Computed values

At the r2SCAN+rVV10//rev-vdW-DF2 level, the reaction CH3CH2C(O)CHCHCHCH* + O* → CH3CH2C(O)CHCHCCH* + OH* on Mo(110) (remark: not checked against measurements) shows a ΔE of reaction with adsorbates at infinite separation of 0.48 eV.

At the HSE06-D3(BJ)//r2SCAN+rVV10 level, the reaction O-H* + Hf(MeCp)2Me(OMe) → O-Hf(MeCp)2Me* + MeOH (Hf(MeCp)2Me(OMe) = methoxo(methyl)bis(methylcyclopentadienyl)hafnium) at a full inhibitor layer of (dimethylamino)trimethylsilane (bound by SiMe3(NMe2) + H* → SiC3H9* + C2H7N; 2.8 per nm²) on amorphous SiO$_2$ surface with an OH density of 4.1 nm⁻² (in-plane cell area 1.45 nm²) (remark: not checked against measurements; a spectator ligand has slipped on or left its metal; one patch of a glass that a learned potential made; the slab has a lower form) shows a reaction energy with the products still adsorbed, referenced to the separated reactants of 2.25 eV.

According to rev-vdW-DF2, the elementary step CH$_3$C(C)(CH$_2$)NH$_2$* + * → CH$_3$C(CH$_2$)NH$_2$* + C* on Co(0001) (remark: not checked against measurements) has a ΔE of reaction with adsorbates at infinite separation of 0.03 eV.

According to optB88-vdW//r2SCAN+rVV10, the reaction HfCp2Cl2 → Hf(C5H5)2Cl* + Cl* (HfCp2Cl2 = dichlorobis(cyclopentadienyl)hafnium) at a full inhibitor layer of bis(dimethylamino)dimethylsilane (bound by SiMe2(NMe2)2 → SiC6H17N2* + ½ H2; 1.9 per nm²), less one molecule per cell, on clean (0001) facet of Ru (in-plane cell area 1.57 nm²) (remark: not checked against measurements) has a reaction energy with the products still adsorbed, referenced to the separated reactants of -0.58 eV.